Calculated properties

## low quartz (SiO₂), C_Si-S_O, charge +1, spin 1/2, about C1 symmetry, nucleus: S with 1 Si at 2.09 Å, part of the defect and with the most spin
HSE06 hybrid DFT results
remark: the isotropic part lacks core polarization
³³S A-tensor eigenvalue with the smallest absolute value: -75.1 MHz
intermediate-magnitude principal value of the ³³S hyperfine tensor: -75.9 MHz
largest-magnitude principal value of the ³³S hyperfine tensor: 175 MHz